First-principles data

mBEEF gives InAlGa2As4 (Amm2) a cell volume per atom of 24 Å³/atom.

DFT (PBEsol) gives V3Mo (Fm-3m) a ρ(300 K) of 14 μΩ-cm.

r2SCAN+D3(BJ)-ATM predicts that wurtzite CdS (P63mc) (+2% uniaxial strain along [0001], other dimensions held) has a lowest zone-center optical phonon frequency (negative if imaginary) of 43.12 cm-1, an average high-frequency dielectric constant of 5.417 and a directionally averaged long-wavelength refractive index of 2.327. As measured, unstrained CdS (P63mc) has an electronic permittivity of 5.26. As measured, unstrained CdS (greenockite, P63mc) has a refractive index of 2.5.

r2SCAN+rVV10 predicts that Pb2SnBr6 (R-3m) has a cell volume per atom of 35 Å³/atom.

SG4 predicts that MoPt$_3$ (Pmmm) has a cell volume per atom of 15 Å³/atom.

DFT (r2SCAN) gives CuPN$_2$ (I-42d) a cell volume per atom of 10 Å³/atom.

DFT (PBEsol) gives InAl$_5$AsSb$_5$ (P3m1) (6 GPa) a cell volume per atom of 26 Å³/atom.

hybrid DFT (HSE06) predicts that CdZn$_4$SeTe$_4$ (R3m) (under biaxial strain of -1.2% in the (10-10) plane) has a computed minimum direct band gap of 1.254 eV, a strain energy of 2.291 meV per atom and an average in-plane normal stress (+ tensile, − compressive) of -1.067 GPa.

MACE-MPA-0 (machine-learned potential) gives Zn3GaAlS6 (R3m) a cell volume per atom of 20 Å³/atom.

hybrid DFT (HSE06) predicts that La$_2$NiP$_2$ (I4/mmm) (+3% (100) biaxial strain, out-of-plane dimension fixed) (remark: without LO-TO splitting) has a highest Γ-point phonon frequency of 359 cm-1.

PBEsol+DMFT predicts that MgMnPt$_2$ (Pmmm) has a largest screened d-shell local moment in the paramagnetic phase of 3.950 μB and a largest instantaneous d-shell magnetic moment of 4.042 μB.

SOGGA predicts that PbGe$_5$ (P-4m2) has a cell volume per atom of 25 Å³/atom.